Computed values

formula, symmetry, case, theory, result, experimental value
(0001)-oriented trigonal tellurium surface, #152, thickness t = 5.9 Å, HSE06+D3(BJ), ionization energy 5.61 eV, Te (P3121): ionisation energy = 4.9 eV (photoemission threshold)
Ni3Pt2PdCo3Fe3, #6, -, PBEsol, density 11.85 g/cm³; mean distance to the nearest neighbour 2.476 Å; lattice constant a 6.938 Å; lattice constant b 2.616 Å; lattice constant c 8.586 Å; β of the conventional cell 113.8 °, -